DFT results

Task: estimate the r2SCAN+U shifted to the HSE06 gap result for monoclinic Mn₂Bi₃O₇ [No. 8].
Answer: long-wavelength refractive index 2.49, clamped-ion dielectric permittivity ε(∞) 6.22, n(589 nm) 2.97, long-wavelength birefringence 0.214, Δn at 589 nm 1.257 and direct absorption edge (α = 1 μm⁻¹) 1.76 eV

Q: What does r2SCAN+rVV10 shifted to the HSE06 gap give for monoclinic CuNaBr₄ [No. 14]?
A: The long-wavelength refractive index is 2.70, the clamped-ion dielectric permittivity ε(∞) is 7.30, the n(589 nm) is 2.40, the long-wavelength birefringence is 0.743, the Δn at 589 nm is 0.859 and the direct absorption edge (α = 1 μm⁻¹) is 1.16 eV.

Q: What does r2SCAN+rVV10 shifted to the HSE06 gap give for monoclinic Sn₂BaS₃ [No. 6]?
A: The long-wavelength refractive index is 3.04, the clamped-ion dielectric permittivity ε(∞) is 9.23, the n(589 nm) is 3.67, the long-wavelength birefringence is 0.287, the Δn at 589 nm is 0.957 and the direct absorption edge (α = 1 μm⁻¹) is 1.36 eV.

Task: estimate the r2SCAN shifted to the HSE06 gap result for BaMg2MnH8 [P-3m1].
Answer: long-wavelength refractive index 1.97, clamped-ion dielectric permittivity ε(∞) 3.87, n(589 nm) 2.03, long-wavelength birefringence 0.014, Δn at 589 nm 0.026 and Abbe coefficient 20

Q: What does r2SCAN shifted to the HSE06 gap give for monoclinic TbKP₄O₁₂ [No. 4]?
A: The long-wavelength refractive index is 1.60, the clamped-ion dielectric permittivity ε(∞) is 2.56, the n(589 nm) is 1.61, the long-wavelength birefringence is 0.007, the Δn at 589 nm is 0.008 and the Abbe coefficient is 80.

Task: estimate the r2SCAN shifted to the HSE06 gap result for pyrite-type CdS₂.
Answer: long-wavelength refractive index 2.52, clamped-ion dielectric permittivity ε(∞) 6.33, n(589 nm) 2.72, direct absorption edge (α = 1 μm⁻¹) 2.50 eV, theoretical absorption onset relative to the band gap 0.30 eV and direct absorption edge (α = 10 μm⁻¹) 2.80 eV

Q: What does r2SCAN+rVV10 shifted to the HSE06 gap give for FeZr6Br14 [Cmce]?
A: The long-wavelength refractive index is 2.37, the clamped-ion dielectric permittivity ε(∞) is 5.60, the n(589 nm) is 2.71, the long-wavelength birefringence is 0.027, the Δn at 589 nm is 0.063 and the direct absorption edge (α = 1 μm⁻¹) is 2.22 eV.

Q: What does r2SCAN+rVV10 shifted to the HSE06 gap give for LiTl2PaS4 [P2/m]?
A: The long-wavelength refractive index is 2.66, the clamped-ion dielectric permittivity ε(∞) is 7.08, the n(589 nm) is 2.89, the long-wavelength birefringence is 0.290, the Δn at 589 nm is 0.371 and the direct absorption edge (α = 1 μm⁻¹) is 2.63 eV.